Ba2CdCl6 [P-62m]
functional: r²SCAN+rVV10
remark: without LO-TO splitting
highest optical phonon frequency at Γ: 261 cm-1

orthorhombic caesium tungstate [Pnma]
functional: G0W0 from r²SCAN, before the exciton
computed Eg (G0W0, no excitonic correction): 7.60 eV